Calculated properties

| Crystal | Symmetry | Case | Method | Result |
|---|---|---|---|---|
| silver tantalum oxide (AgTa₂O₆) | #12 | - | r2SCAN meta-GGA | effective mass of electrons at an angle of 15° to the normal of the ab plane 1.0 m0; electron effective mass along b 5.3 m0; electron mass 15° off the a-axis 8.1 m0 |
| Ba₃CuAu₃ intermetallic | #44 | - | r2SCAN meta-GGA | bulk modulus B0 34 GPa |
| francium zirconium iodide (Fr₂ZrI₆) | #225 | - | r2SCAN+rVV10 | effective mass of electrons 1.40 m0 |
| cesium magnesium rhodium fluoride (CsMgRhF₆) | #74 | - | r2SCAN meta-GGA | mean Cs Bader volume 37.1 Å3; mean Mg Bader volume 4.4 Å3; mean Rh Bader volume 12.0 Å3; mean F Bader volume 14.3 Å3 |
| CrPd₆Cu₃ intermetallic | #11 | - | r2SCAN meta-GGA | ΔEf -0.10 eV atom⁻¹ |
| Sc2CuZn | Fm-3m | - | r2SCAN meta-GGA | wavelength at the reflectance minimum 500 nm; reflectance at the local minimum of the reflection spectrum 37 % |
| Ba₄CaSb₃O₁₂ | #229 | - | r2SCAN meta-GGA | mean ε2 over 800–2500 nm (interband only, no Drude term) 0.04 |
| C₂₂H₂₄N₂O₆S | #1 | - | r2SCAN+rVV10 | 11 component of the elastic stiffness tensor in Voigt notation 16.8 GPa; 12 component of the elastic stiffness tensor in Voigt notation 7.3 GPa; 13 component of the elastic stiffness tensor in Voigt notation 9.2 GPa; 22 component of the elastic stiffness tensor in Voigt notation 24.5 GPa; 23 component of the elastic stiffness tensor in Voigt notation 10.6 GPa; 33 component of the elastic stiffness tensor in Voigt notation 15.1 GPa |
| YMg4Rh | Pmma | - | r2SCAN meta-GGA | real part of the relative permittivity at 633 nm -8.6; optical dielectric constant (imaginary part, 633 nm) 14 |
| nickel palladium germanide (NiPdGe) | #189 | - | r2SCAN meta-GGA | atomic volume 13.4 Å³ per atom |
| yttrium bismuth arsenide (Y₆BiAs₄) | #63 | - | r2SCAN+rVV10 | average Bader charge of Y 1.62 e; average Bader charge of Bi -1.87 e; average Bader charge of As -1.96 e |
| Fe₂CoPt₆ intermetallic | #69 | - | r2SCAN meta-GGA | g(EF) 0.45 per eV per atom |
| K3BiTa2O9 | P-3m1 | - | r2SCAN shifted to the HSE06 gap | direct absorption edge (α = 1 μm⁻¹) 3.85 eV; calculated onset energy in excess of the band gap Eg 0.87 eV; direct absorption edge (α = 10 μm⁻¹) 4.18 eV; 589 nm absorption coefficient due to k-conserving transitions 0.00 per μm; theoretical maximum power conversion efficiency of a 0.5 μm thick solar cell from direct absorption 0.6 % |
| Y₃Zn₂Ga₉ intermetallic | #71 | - | r2SCAN meta-GGA | ΔEf -0.50 eV atom⁻¹ |
| strontium gallium nitride (Sr₆Ga₂N) | #14 | - | r2SCAN meta-GGA | 11 component of the elastic stiffness tensor in Voigt notation 46.7 GPa; 12 component of the elastic stiffness tensor in Voigt notation 13.7 GPa; 13 component of the elastic stiffness tensor in Voigt notation 14.9 GPa; 22 component of the elastic stiffness tensor in Voigt notation 23.2 GPa; 23 component of the elastic stiffness tensor in Voigt notation 14.4 GPa; 33 component of the elastic stiffness tensor in Voigt notation 45.7 GPa |
| C₁₄H₁₂Cl₂N₂O₂Os | #15 | - | r2SCAN+rVV10 shifted to the HSE06 gap | direct absorption edge (α = 1 μm⁻¹) 3.23 eV; calculated onset energy in excess of the band gap Eg 0.01 eV; direct absorption edge (α = 10 μm⁻¹) 4.04 eV; 589 nm absorption coefficient due to k-conserving transitions 0.00 per μm; theoretical maximum power conversion efficiency of a 0.5 μm thick solar cell from direct absorption 2.4 % |
| NbSeCl | #160 | - | r2SCAN+rVV10 | atomic volume 20.9 Å³ per atom |
| K₃Au₅In intermetallic | #74 | - | r2SCAN meta-GGA | reflectivity for light of wavelength 450 nm 54 %; reflectivity for light of wavelength 550 nm 53 %; reflectivity for light of wavelength 633 nm 54 %; reflectivity for light of wavelength 650 nm 53 % |
| Y₂InSbO₇ | #74 | antimony-121 Mössbauer spectra | r2SCAN meta-GGA | isomeric shift of Sb referred to InSb 8.15 mm/s; e²qQ for Sb -5.05 mm/s; Vzz(Sb) 11.5 ×10²¹ V/m²; EFG asymmetry (Sb) 0.39 |
| Sc₅Rh₂Pt intermetallic | #140 | - | r2SCAN meta-GGA | N_3d(EF) of Sc in states/(eV·Sc atom) 1.00; N_4d(EF) of Rh in states/(eV·Rh atom) 0.19; N_5d(EF) of Pt in states/(eV·Pt atom) 0.18 |
| La₂HfN₂S₂ | #139 | - | r2SCAN meta-GGA | E_coh (SOC) 6.35 eV atom⁻¹ |
| V6RhGe | Pm-3 | - | r2SCAN meta-GGA | number of 4p electrons per germanium atom in filled states 3.2; band center ε_4p − EF of occupied Ge states -4.04 eV |
| LaNi₂Ir intermetallic | #166 | - | r2SCAN meta-GGA | interband contribution to ε2 at 3 eV 16; interband contribution to ε2 at 5 eV 7.2 |
| Ag₂HgSiSe₂S₂ | #5 | - | HSE06 hybrid DFT | calculated energy gap 1.26 eV |